{"compound": "Sb₂Te₃ (antimony telluride)", "space_group": "R3̄m, #166", "system": "atomically thin sheet, 3L", "method": "PET-OMat-S+D3(BJ) (machine-learned potential)", "cleavage energy E_cl [J/m2]": 0.4}
{"compound": "GaS (gallium(II) sulfide)", "space_group": "R3̄m, #166", "system": "atomically thin sheet, 2L", "method": "PBE+D3(BJ)", "cleavage energy E_cl [J/m2]": 0.3}
{"compound": "InGaSeTe", "space_group": "P3m1, #156", "system": "atomically thin sheet, 4L", "method": "PBE+D3(BJ)", "cleavage energy E_cl [J/m2]": 0.3}
{"compound": "3R-MoSSe", "system": "atomically thin sheet, 3L", "method": "PBE+D3(BJ)", "cleavage energy E_cl [J/m2]": 0.6}
{"compound": "1T-tantalum disulfide", "space_group": "P3̄m1, #164", "system": "atomically thin sheet, 1L nanosheet", "method": "PBE+D3(BJ)", "cleavage energy E_cl [J/m2]": 0.6}
{"compound": "2H-tungsten ditelluride", "system": "atomically thin sheet, 2L", "method": "DFT (LDA)", "cleavage energy E_cl [J/m2]": 0.2}
{"compound": "α-SnO", "space_group": "P4/nmm", "system": "sheet, 1 layer", "method": "DFT (LDA)", "cleavage energy E_cl [J/m2]": 0.6}
{"compound": "MoPI", "space_group": "P6₃mc, #186", "system": "atomically thin sheet, 1L nanosheet", "method": "r2SCAN+D3(BJ)", "cleavage energy E_cl [J/m2]": 0.9}